[r2SCAN] AlSn5Ge8Te14 (Cm), middle dopant–dopant configuration (remark: doubtful): pair interaction energy (negative = attractive) = -0.154 eV